First-principles data

At the r²SCAN level, Hf2Zn2Ga (C2/m) shows a states at Fermi level with spin-orbit coupling of 0.37 per eV per atom.